DFT results

Formula & Method & Remark & Result \\
\hline
amorphous Si81Ca19 oxynitride with 40% N & r²SCAN with HSE06's shift & a learned potential made the glass & calculated Tauc bandgap Eg 5.05 eV; refractive index n at λ = 633 nm 1.766 \\
non-crystalline Fe₀.₅₂Ni₀.₂₄Co₀.₁₂B₀.₁₂ & DFT (r2SCAN) & a learned potential made the glass & density (d) 7.899 g/cm³; average CN 12.3; bond length (mean) 2.486 Å; energy of formation ΔEf 0.0321 eV/atom \\
glassy Sb₀.₃₅Te₀.₅₄S₀.₁₁ & r²SCAN with HSE06's shift & a learned potential made the glass & refractive index n at λ = 1550 nm 4.841 \\
amorphous Mg54Si37Ta9 oxide & DFT (r2SCAN) & a learned potential made the glass & per-atom formation energy -2.933 eV/atom \\
glassy Ge₀.₁₄Sb₀.₂₂Se₀.₆₄ & r²SCAN with HSE06's shift & a learned potential made the glass; this method failed a lab check: Tauc gap, between like materials & calculated Tauc bandgap Eg 1.65 eV \\
glassy Hf₀.₇₄Si₀.₂₆O₂ & r²SCAN with HSE06's shift & a learned potential made the glass & calculated Tauc bandgap Eg 5.72 eV; refractive index n at λ = 633 nm 1.929 \\
amorphous In73Sn27 oxide & r²SCAN with HSE06's shift & a learned potential made the glass & refractive index n at λ = 633 nm 2.132 \\
glassy Al₀.₈₅Y₀.₁₅O₁.₅ & DFT (r2SCAN) & a learned potential made the glass & static relative permittivity εr 9.57 \\
glassy Ge₀.₃₂Te₀.₂₁Se₀.₂₈S₀.₁₉ & DFT (r2SCAN) & a learned potential made the glass & static relative permittivity εr 11.1 \\
glassy La₀.₇₅Hf₀.₂₅O₁.₆₂₅ & r²SCAN+rVV10 & a learned potential made the glass & density (d) 7.004 g/cm³; modulus of elasticity 96.5 GPa; mean number of nearest neighbours around a cation 6.53; bond length (mean) 2.383 Å; energy of formation ΔEf -3.73 eV/atom \\
glassy Al₀.₆₇Li₀.₂Ti₀.₁₃O₁.₃₆₅ & DFT (r2SCAN) & a learned potential made the glass & static relative permittivity εr 9.79 \\
glassy Zn₀.₅₄In₀.₃₁Al₀.₁₅O₁.₂₃ & r²SCAN+rVV10 & a learned potential made the glass & density (d) 5.624 g/cm³; modulus of elasticity 101 GPa; mean number of nearest neighbours around a cation 4.59; bond length (mean) 2.016 Å; energy of formation ΔEf -1.89 eV/atom \\